First-principles data

## Na2ZrTeO6 (R-3)
HSE06 results
theoretical band gap Eg: 4.62 eV

## BrH₃Ra₂ (P3̄m1)
r2SCAN results
theoretical band gap Eg: 2.95 eV